Compound  Case  Theory  Remark  Standard Gibbs energy difference (products − reactants) at 25 °C [kJ mol⁻¹]
aqueous conversion of [Pd(SO4)(OH)(H2O)2]⁻ (square planar, singlet, ligand bound by 1 sulfuryl O) to [Pd(SO4)(OH)(H2O)]⁻ (square planar, singlet, ligand bound by 2 sulfuryl O)  balanced by liquid water; ligand, in any protonation state: sulfate  PBE0-D3(BJ)/SMD//B3LYP-D4 with no outer waters  not checked against measurements  2.6
aqueous conversion of [As(H2PO4)2(OH)4]⁻ (octahedral, singlet, ligand bound by 2 phosphoryl O, protonated at phosphoryl O ×4) to [AsO(HPO4)(H2PO4)(OH)]⁻ (tetrahedral, singlet, ligand bound by 2 phosphoryl O, protonated at phosphoryl O ×3)  balanced by liquid water; ligand, in any protonation state: phosphate  r2SCAN-D4/SMD//B3LYP-D4 with no outer waters  not checked against measurements  11.1
the aqueous conversion of [Mg(C2O4)(OH)(H2O)3]⁻ (octahedral, singlet, ligand bound by 2 carboxyl O) to [Mg(C2O4)(OH)(H2O)2]⁻ (trigonal bipyramidal, singlet, ligand bound by 2 carboxyl O)  balanced by liquid water; ligand, in any protonation state: oxalate  r2SCAN-D4/SMD//B3LYP-D4 with no outer waters  not checked against measurements  2.9
aqueous conversion of [Ti(C5H7O2)2(H2O)2]²⁺ (octahedral, singlet, ligand bound by 4 carbonyl O) to [Ti(C5H7O2)2(H2O)3]²⁺ (capped trigonal prismatic, singlet, ligand bound by 4 carbonyl O)  balanced by liquid water; ligand, in any protonation state: acetylacetonate  r2SCAN-D4/SMD//B3LYP-D4 with no outer waters  not checked against measurements  14.0
aqueous conversion of [Ta(C2H2O3)(OH)4]⁻ (distorted octahedral, singlet, ligand bound by 1 alcohol O and 1 carboxyl O) to [TaO(C2H2O3)(OH)2]⁻ (square pyramidal, singlet, ligand bound by 1 alcohol O and 1 carboxyl O)  balanced by liquid water; ligand, in any protonation state: glycolate  r2SCAN-D4/SMD//B3LYP-D4 with no outer waters  not checked against measurements  12.2
aqueous conversion of [TiCl2(OH)(H2O)3] (octahedral, doublet) to [TiCl2(OH)(H2O)2] (trigonal bipyramidal, doublet)  mass-balanced with liquid-phase water  PBE0-D3(BJ)/SMD//B3LYP-D4 with no outer waters  not checked against measurements  7.7
aqueous conversion of [Cr(C2H8N2)2(H2O)2]³⁺ (octahedral, quartet, ligand bound by 4 amine N) to [Cr(C2H9N2)2(OH)2(H2O)2]³⁺ (octahedral, quartet, ligand bound by 2 amine N, protonated at amine N ×2)  balanced by liquid water; ligand, in any protonation state: ethylenediamine  LC-ωPBE-D3(BJ)/SMD//B3LYP-D4 with no outer waters  not checked against measurements  40.4
aqueous conversion of [VO(C2H4NO2)(H2O)3]⁺ (distorted octahedral, doublet, ligand bound by 1 amine N and 1 carboxyl O) to [VO(C2H5NO2)(OH)(H2O)3]⁺ (octahedral, doublet, ligand bound by 1 carboxyl O, protonated at amine N)  balanced by liquid water; ligand, in any protonation state: glycinate  LC-ωPBE-D3(BJ)/SMD//B3LYP-D4 with no outer waters  not checked against measurements  28.3